DFT results

Compound	Symmetry	Case	Method	Remark	Result
Mg₂CdZn₅O₈	Cm, #8	-1% biaxial strain in the (001) plane	LDA	-	directional harmonic mean hole mass ⟨1/m_h*⟩⁻¹ 0.770 m_0; strain energy E_s 1.093 meV/atom; mean biaxial stress (tension positive) -1.473 GPa
RuCoPdSi6	Imm2	-	PBE	-	volume per atom 14.5 Å³ per atom
FePtPdNi	Pmmm	-	PET-OMat-S (machine-learned potential)	-	volume per atom 13.6 Å³ per atom
ScPb₂BiO₆	Fm3̄m, #225	-	BLYP	-	calculated band gap 1.62 eV
ZrSnS₃Se	P3m1, #156	-3.6% biaxial strain in the (0001) plane	MACE-MPA-0+D3(BJ) (machine-learned potential)	-	strain energy E_s 32.51 meV/atom; mean biaxial stress (tension positive) -6.714 GPa
YI3	-	sheet	PBE	-	mean nearest-neighbor separation 3.043 Å; thickness between the outermost atoms 3.535 Å; lattice parameter a 7.698 Å; average nearest-neighbor distance at the 6-coordinate Y site 3.043 Å
Ca₂SnGeF₈	P4mm, #99	-	r2SCAN+rVV10	-	lattice parameter a 4.118 Å; length of lattice vector c 9.716 Å; ρ_calc 4.267 g/cm^3; mean nearest-neighbor separation 2.155 Å
W₂SnS₆	P3m1, #156	-	PW91	doubtful: it includes the strain energy of another functional's geometry	E_f -0.48 eV atom⁻¹
ScLuO3	R3	-	RPBE	doubtful: it includes the strain energy of another functional's geometry	E_f -3.30 eV atom⁻¹
YMnS3	Pm-3m	-	PET-OMat-S (machine-learned potential)	-	volume per atom 19.4 Å³ per atom
PbSnS2	R3m	-	r2SCAN	doubtful: it includes the strain energy of another functional's geometry	E_f -0.38 eV atom⁻¹
gamma'-MoC	P63/mmc	on the lattice of MoN	PBE	-	electronic density of states near the Fermi level (within about 0.2 eV) 0.321 states/eV per atom